First-principles data

[r²SCAN] Si₃Ge in the P-4m2 structure with 1.04% substitution of Si by Tl (3.8×10²⁰ cm⁻³), long-range-ordered alloy, q = 0 dopant with periodic images, nearest neighbors 2 Si and 2 Ge, r2SCAN lattice of the undoped host, site point group mm2, no SOC (remark: the same calculation in HSE06 missed its lab check; another form is close in energy, and other methods may prefer it): optical effective mass along c of the undoped host in the rigid-band approximation at the same hole concentration = 0.322 mₑ, optical (conductivity) effective mass of holes normal to the c axis (undoped host, RBA, same carrier density) = 0.325 mₑ
[harmonic transition-state theory on optB88-vdW//rev-vdW-DF2] the reaction AlCl* → Al* + Cl* on Rh(100) (remark: the same calculation in rev-vdW-DF2 missed its lab check on barriers): lg(k_fwd/s⁻¹) at 200 °C = 4.4, lg(k_fwd/s⁻¹) at 300 °C = 5.7, lg(k_fwd/s⁻¹) at 400 °C = 6.7, log10 of the reverse rate coefficient in s⁻¹ per surface site at 300 °C, for unit coverages of the reacting species = 7.7, log10 of the reactive sticking coefficient at 300 °C = 0.0
[HSE] zinc-blende InP (F-43m), O on P's site next to a vacancy of In, charge -1, spin 1/2, about Cs symmetry, nucleus: In with 4 P at 2.55 to 2.57 Å, 2.55 Å from the atom with the most spin (remark: the isotropic part lacks core polarization): ¹¹⁵In isotropic hyperfine constant = -100 MHz, ¹¹⁵In dipolar hyperfine coupling T (A∥ = A_iso + 2T) = -1.56 MHz
[r²SCAN] non-crystalline In-Ga oxide of metal composition In:Ga = 1:2, In atom (with a share of the trapped electrons; neighbours O at 2.13, 2.18, 2.23, 2.25 and 2.55 Å; nearest metal In at 2.86 Å; 4.11 Å from the defect) at an O vacancy holding one H (charge -1; as H on metal; the missing O was bonded to 3 Ga; nearest metals Ga at 1.9 Å, Ga at 2.1 Å, Ga at 2.4 Å, Ga at 2.7 Å and Ga at 3.4 Å) (remark: not checked against measurements; a learned potential made the glass; it may ionize in a larger cell; metals trap two of the electrons, and in HSE06 such forms are almost never as stable as charge +1; without the cell's charged background, about 0.2 eV higher per unit of positive charge; with the core hole its sign may differ): initial-state In 1s core-level shift (CLS) from the mean In binding energy in the defect-free film = -0.01 eV, initial-state ΔBE(In 1s) vs. the same atom without the defect = -0.21 eV
[r²SCAN] non-crystalline In-Ga oxide of metal composition In:Ga = 2:1, O atom (bonded to 1 In and 2 Ga; 2.90 Å from the defect) at an O vacancy holding one H (charge -1; as H on metal; the missing O was bonded to 1 In and 2 Ga; nearest metals Ga at 1.8 Å, Ga at 2.0 Å, In at 2.4 Å, Ga at 2.8 Å and In at 3.1 Å) (remark: not checked against measurements; a learned potential made the glass; it may ionize in a larger cell; metals trap two of the electrons, and in HSE06 such forms are almost never as stable as charge +1; without the cell's charged background, about 0.2 eV higher per unit of positive charge; with the core hole its sign may differ): initial-state O 1s core-level shift (CLS) from the mean O binding energy in the defect-free film = -0.33 eV, initial-state ΔBE(O 1s) vs. the same atom without the defect = 0.01 eV
[r2SCAN ΔSCF] amorphous In-Ga-Zn oxide (In:Ga:Zn = 3:2:1), O atom (neighbours Ga at 1.83 Å (which has 5 O), In at 2.07 Å (5 O), In at 2.13 Å (6 O)), defect-free, quenched sample 7 (remark: not checked against measurements; a learned potential made the glass): O 1s chemical shift in binding energy, referenced to the average of all O sites in the defect-free film = 0.15 eV
[r²SCAN] non-crystalline In-Zn oxide of metal composition In:Zn = 5:1, O atom (bonded to 4 In; 3.30 Å from the defect) at an O vacancy (charge +2; the missing O was bonded to 4 In; nearest metals In at 2.1 Å, In at 2.4 Å, In at 2.6 Å, In at 3.1 Å and In at 3.1 Å) (remark: such values missed their lab check; a learned potential made the glass): ¹⁷O NMR quadrupolar coupling parameter C_Q = -2.47 MHz, quadrupolar asymmetry parameter ηQ = 0.86
[LAK on r2SCAN geometries] In-Ga-Zn oxide (amorphous, 1:2:1 metal atomic ratio), Ga atom (bonded to 4 O; 3.22 Å from the defect) at an O vacancy (charge +2; the missing O was bonded to 1 In, 1 Ga and 1 Zn; nearest metals Zn at 2.4 Å, Ga at 2.8 Å, In at 2.9 Å, Ga at 3.1 Å and Ga at 3.2 Å) (remark: such values missed their lab check; a learned potential made the glass): ⁷¹Ga C_Q = -13.9 MHz
[r²SCAN] non-crystalline Ga-Zn oxide of metal composition Ga:Zn = 1:5, Ga atom (bonded to 4 O; 3.95 Å from the defect) at an O vacancy holding one H (charge +1; as H on metal; the missing O was bonded to 1 Ga and 3 Zn; nearest metals Zn at 1.7 Å, Zn at 2.1 Å, Zn at 2.2 Å, Ga at 3.0 Å and Zn at 3.4 Å) (remark: such values missed their lab check; a learned potential made the glass): ⁷¹Ga C_Q = -17.8 MHz, quadrupolar asymmetry parameter ηQ = 0.47
[GGA-PBEsol] chlorinated α-Al2O3(0001), with 5.1 terminal Cl and 5.1 bridging OH per nm², band of the bend of OH bonded to three Al (mixed with the antisymmetric Al-O stretch of OH bonded to three Al; the lower in wavenumber of 2 such; 7 modes per cell), A_cell = 1.4 nm² (remark: not checked against measurements; less sure, as it couples to atoms that were held; rough, from few k-points): absolute IR intensity A per cell (E ∥ surface, both directions summed) = 1300 km/mol
[ωB97M-V//PBE0-D3(BJ)] gas-phase reaction CH2CNCCH → CHCNC + CH2 (remark: not checked against measurements): molar reaction enthalpy at 298 K = 401.7 kJ/mol
[PBE0-D3(BJ)//ωB97X-D3(BJ)] gas-phase reactant complex of WOF₄ + (CH₃)₂NNH₂ -> WO(CH₃N(CH₃)NH)F₃ + HF (protolysis), in the singlet electronic state (remark: not checked against measurements): relative enthalpy ΔH at 298 K (isolated reactants taken as zero) = -100.3 kJ/mol